Computed values

Calculations on an ordered monolayer of the sulfonic acid C4H10O3S (R-SO3H → RSO3* + ½ H2, R = butyl) on clean tungsten (110) surface with optB88-vdW on rev-vdW-DF2 geometries (remark: not checked against measurements; a small difference, which magnifies errors) yield a reaction energy per added molecule (on going from 3.54 to 4.04 per nm², negative if favourable) of -3.2 eV and a reaction energy per added molecule (on going from 4.04 to 4.72 per nm², negative if favourable) of -3.4 eV.

Calculations on an ordered monolayer of the phosphonic acid C2H7O3P (R-PO(OH)2 → RPO3H* + H*, R = ethyl, H* on a surface anion) on bare monoclinic HfO2(-111) with rev-vdW-DF2 (remark: not checked against measurements; a small difference, which magnifies errors; at one density or more, a proton has passed between the heads, so the equation gives their average form; at one density or more, protons moved, so the layer isn't quite the equation's product) yield a reaction energy per added molecule (on going from 2.29 to 4.58 per nm², negative if favourable) of -2.0 eV.

Calculations on an inhibitor layer of (dimethylamino)trimethylsilane (bound by SiMe3(NMe2) → SiC5H14N* + ½ H2) on pristine Cu(100) (1.01 nm² cell) with r²SCAN+rVV10 (remark: this method missed its lab check on layers' densities and losses; the full layer is unfavourable at 200 °C and 100 Pa) yield a reaction energy per added molecule (from 1 to 2 per nm²) of -0.29 eV.

Calculations on an ordered monolayer of the phosphonic acid C4H11O3P (R-PO(OH)2 → RPO3H* + ½ H2, R = butyl) on clean ruthenium (0001) surface with BEEF-vdW on rev-vdW-DF2 geometries (remark: not checked against measurements; a small difference, which magnifies errors) yield a reaction energy per added molecule (on going from 3.17 to 3.97 per nm², negative if favourable) of -1.8 eV and a reaction energy per added molecule (on going from 3.97 to 4.54 per nm², negative if favourable) of -1.3 eV.